transition state of the gas-phase protolysis Rh(acac)3 + CH3OH → Rh(CH3O)(acac)2 + Hacac, singlet path; Hacac: acetylacetone (enol), acac: acetylacetonate | ωB97X-D3(BJ) | H-O distance (forming bond) 1.14 Å | H-O Mayer bond order (forming bond) 0.56